ordered AlP₀.₅As₀.₅ [P4̄m2], +1% isotropic strain within the (001) plane by GGA-PBE → average volume per atom 22.4 Å³/atom